Computed values

CH3NH adsorbate on Mo(111) by rev-vdW-DF2 -> shortest interfacial N–Mo bond, adsorbate N to surface Mo 2.17 angstrom, intra-adsorbate C–H bond length 1.10 angstrom, intra-adsorbate C–N bond length 1.47 angstrom, intra-adsorbate N–H bond length 1.03 angstrom
atomic N adsorbed on a free monolayer of MoS2, with one top S in 16 missing, coverage of 0.72 nm⁻² by r2SCAN+rVV10 -> closest bonding distance of adsorbate N to surface Mo 2.00 angstrom
NEt3 adsorbed on bare β-Mo2N(001), coverage 0.69 per nm², intact by rev-vdW-DF2 (remark: the surface is metastable, as it has a lower form) -> closest bonding distance of adsorbate N to surface Mo 2.43 angstrom
SiHN(CH3)2 adsorbate on a Mo/Si-terminated (110) slab of tetragonal MoSi2 by rev-vdW-DF2 -> shortest interfacial N–Mo bond, adsorbate N to surface Mo 2.34 angstrom, shortest bond between an Si atom of the adsorbate and an Si atom of the surface 2.30 angstrom, shortest interfacial Si–Mo bond, adsorbate Si to surface Mo 2.84 angstrom, intra-adsorbate C–N bond length 1.48 angstrom, intra-adsorbate N–Si bond length 1.84 angstrom, intra-adsorbate Si–H bond length 1.51 angstrom